Simulation summary

crystal	space group	theory	result
CsKNaAs	P3̄m1	DFT (PBEsol)	Hill shear modulus 8.24 GPa; E_VRH 20.28 GPa; C11 30.69 GPa; C12 10.42 GPa; C13 8.50 GPa
In₆AlP₇	I4̄m2	PET-MAD-S 1.6 (machine-learned potential)	Hill shear modulus 32.15 GPa; E_VRH 83.07 GPa; C11 116.8 GPa; C12 29.54 GPa; C13 52.97 GPa; C33 94.14 GPa
La2RhNi2	Immm	PET-OMat-S (machine-learned potential)	Hill shear modulus 17.93 GPa; E_VRH 50.37 GPa; VRH Poisson's ratio 0.405; polycrystalline longitudinal sound velocity 3.672 km s⁻¹; S-wave velocity of the polycrystalline material 1.466 km s⁻¹; θ_D from elastic constants 182.7 K
MgHgSeTe	Cm	DFT (r2SCAN)	Hill shear modulus 13.65 GPa; E_VRH 37.01 GPa; highest Gamma-point phonon wavenumber of the calculated cell 287.3 cm-1; VRH Poisson's ratio 0.356; polycrystalline longitudinal sound velocity 3.260 km s⁻¹; S-wave velocity of the polycrystalline material 1.542 km s⁻¹
La₂RuRhGe₂	P4̄m2	PET-OMat-S (machine-learned potential)	Hill shear modulus 35.44 GPa; E_VRH 89.44 GPa; C11 150.2 GPa; C12 55.42 GPa; C13 32.86 GPa; C33 70.01 GPa
LuTaN2O	Pmc21	PET-OMat-S (machine-learned potential)	Hill shear modulus 83.54 GPa; E_VRH 211.7 GPa; VRH Poisson's ratio 0.267; polycrystalline longitudinal sound velocity 4.993 km s⁻¹; S-wave velocity of the polycrystalline material 2.815 km s⁻¹; θ_D from elastic constants 400.7 K
MgCu₂SiS₂Se₂	Fmm2	DFT (r2SCAN)	Hill shear modulus 29.23 GPa; E_VRH 77.41 GPa; VRH Poisson's ratio 0.324; polycrystalline longitudinal sound velocity 5.212 km s⁻¹; S-wave velocity of the polycrystalline material 2.657 km s⁻¹
Sc₆NiRu₂Ir₃	C2/m	MACE-MPA-0 (machine-learned potential)	Hill shear modulus 71.59 GPa; E_VRH 186.0 GPa; highest Gamma-point phonon wavenumber of the calculated cell 262.9 cm-1; E_mix (ref. Sc₂RuIr and Sc₂NiIr, both P4/mmm) -7.605 meV atom⁻¹; VRH Poisson's ratio 0.299; polycrystalline longitudinal sound velocity 5.186 km s⁻¹